Simulation summary

Q: What does HSE06 hybrid DFT give for Li<sub>4</sub>Sr<sub>4</sub>Sb<sub>3</sub>As (P6<sub>3</sub>/mmc, no. 194)?
A: The computed least direct gap is 1.50 eV and the computed band gap with spin-orbit coupling is 1.31 eV.

Task: estimate the r2SCAN+rVV10 result for Ba4MnRh4Cu (P2/m).
Answer: volume 30.9 Å³ per atom

Q: What does r2SCAN meta-GGA give for Ta<sub>7</sub>Te<sub>4</sub>Se<sub>9</sub> (R3, no. 146)?
A: The net magnetic moment is 0.00 μB per atom.

Q: What does r2SCAN+U give for LaY8Mn7O24 (P-1)?
A: The density is 5.63 g/cm³ and the energy above competing phases is 78 meV/atom.

Task: estimate the r2SCAN meta-GGA result for MgCo4ZnB4 (P2/c).
Answer: shear modulus 88 GPa and Young's modulus 219 GPa

Q: What does r2SCAN+rVV10 give for Sr7PbS8 (P4/mmm)?
A: The density is 4.12 g/cm³, the energy above competing phases is 3 meV/atom and the cohesive energy is 4.85 eV/atom.

Task: estimate the r2SCAN meta-GGA result for a (10-11)-oriented PbMg<sub>8</sub>Si<sub>7</sub>F<sub>48</sub> surface (R-3, no. 148) (remark: perhaps lowered by a distortion).
Answer: surface energy 1.14 J/m²

Task: estimate the r2SCAN meta-GGA result for Li4Cu2SbAsS8 (P1).
Answer: shear modulus 19 GPa and Young's modulus 50 GPa